aqueous [WO(C2O4)(OH)2(H2O)], distorted octahedral, singlet, ligand bound by 2 carboxyl O; ligand, in any protonation state: oxalate; ωB97M-V/SMD//B3LYP-D4 with no outer waters; lowest W–O(carboxyl) Wiberg bond index 0.53; largest tungsten–carboxyl oxygen Wiberg bond order 0.55; Wiberg index of the tungsten–oxo bond 1.88; lowest W–OH WBI 0.96; max. WBI(W–OH) 0.97; Wiberg bond index between tungsten and the aqua ligand 0.20